With LDA, we obtain for indium monoselenide (InSe) (P6₃/mmc) (wurtzite-type initial configuration) (remark: doubtful: it includes the strain energy of another functional's geometry) a total energy with respect to the P63/mmc structure of 147.9 meV atom⁻¹.
With PBEsol, we obtain for Pd (Im-3m) (remark: doubtful) a total energy with respect to the P63/mmc structure of 42.10 meV atom⁻¹.
With OFR2, we obtain for intermetallic Cu₃Bi (R3̄m) (remark: doubtful: it includes the strain energy of another functional's geometry) a total energy with respect to the P63/mmc structure of -17.85 meV atom⁻¹.
With PBEsol, we obtain for cubic mercury telluride (F4̄3m) a total energy with respect to the P63/mmc structure of -149.3 meV atom⁻¹.
Calculations on intermetallic Mg₂ZnAl (Amm2) with HSEsol (remark: doubtful: it includes the strain energy of another functional's geometry) yield a total energy with respect to the P63/mmc structure of -67.88 meV atom⁻¹.
Calculations on the calcium copper arsenide CaCuAs (P4/nmm) with SCAN (remark: doubtful: it includes the strain energy of another functional's geometry) yield a total energy with respect to the P63/mmc structure of 89.84 meV atom⁻¹.
With HSE06, we obtain for D022-TiNi₃ (remark: doubtful: it includes the strain energy of another functional's geometry) a total energy with respect to the P63/mmc structure of 67.24 meV atom⁻¹.
With LDA (VWN), we obtain for the calcium mercury germanide CaHgGe (P6₃mc) (remark: doubtful: it includes the strain energy of another functional's geometry) a total energy with respect to the P63/mmc structure of -60.66 meV atom⁻¹.
Calculations on rock-salt mercury selenide (Fm3̄m) with RPA@r2SCAN yield a total energy with respect to the P63/mmc structure of 8.24 meV atom⁻¹.
Calculations on D022-Mn3Ga (I4/mmm) with r2SCAN (remark: not the ground state) yield a total energy with respect to the P63/mmc structure of 66.83 meV atom⁻¹, a ν_H of 0.228, a longitudinal sound velocity v_l (polycrystalline) of 5.146 km s⁻¹, a polycrystalline shear wave velocity of 3.054 km s⁻¹ and a Debye temperature (elastic) of 429.5 K.
With rev-vdW-DF2, we obtain for gamma-nitrogen (N) a total energy with respect to the P63/mmc structure of -9.60 meV atom⁻¹.
Calculations on V2AlC (R-3m) with vdW-DF-cx (remark: doubtful: it includes the strain energy of another functional's geometry) yield a total energy with respect to the P63/mmc structure of 89.31 meV atom⁻¹.
Calculations on intermetallic SnAu (Pm3̄m) with LDA (remark: doubtful: it includes the strain energy of another functional's geometry) yield a total energy with respect to the P63/mmc structure of 176.8 meV atom⁻¹.
Calculations on Sc2AsSb (P4/mmm) with LDA (VWN) (remark: doubtful: it includes the strain energy of another functional's geometry) yield a total energy with respect to the P63/mmc structure of 55.65 meV atom⁻¹.
Calculations on the rhenium gallium carbide Re₂GaC (P6̄m2) with LDA (remark: doubtful: it includes the strain energy of another functional's geometry) yield a total energy with respect to the P63/mmc structure of -160.7 meV atom⁻¹.
With SevenNet-0 (machine-learned potential), we obtain for Mn3Sn (Fm-3m) (remark: not the ground state) a total energy with respect to the P63/mmc structure of 52.27 meV atom⁻¹.
With LAK, we obtain for intermetallic SrCu (Pm3̄m) (remark: doubtful: it includes the strain energy of another functional's geometry) a total energy with respect to the P63/mmc structure of 126.2 meV atom⁻¹.
Calculations on Zr₂N₂Te (Immm) with SCAN (remark: doubtful: it includes the strain energy of another functional's geometry) yield a total energy with respect to the P63/mmc structure of 24.74 meV atom⁻¹.
With LDA, we obtain for CrN (P63mc) (remark: doubtful: it includes the strain energy of another functional's geometry) a total energy with respect to the P63/mmc structure of 18.80 meV atom⁻¹.
With HSE06, we obtain for Mo2GaC (C2/m) (remark: doubtful: it includes the strain energy of another functional's geometry) a total energy with respect to the P63/mmc structure of 44.32 meV atom⁻¹.
With PBEsol, we obtain for CaTl2Bi2 (Cmcm) a total energy with respect to the P63/mmc structure of -135.5 meV atom⁻¹.
With RPA@r2SCAN, we obtain for lithium disulfide (LiS) (Fm3̄m) a total energy with respect to the P63/mmc structure of 507.9 meV atom⁻¹.
Calculations on intermetallic BaSn (R3̄m) with PET-OMat-S (machine-learned potential) yield a total energy with respect to the P63/mmc structure of 197.7 meV atom⁻¹.
With LDA, we obtain for intermetallic Ni₂In (P3̄m1) (remark: doubtful: it includes the strain energy of another functional's geometry) a total energy with respect to the P63/mmc structure of -24.75 meV atom⁻¹.